According to rev-vdW-DF2, CHCHCCHCHC on the (10-11) surface of ruthenium has a shortest C–Ru bond length between adsorbate and surface of 2.03 angstrom and a longest intra-adsorbate C-C bond length of 1.47 angstrom.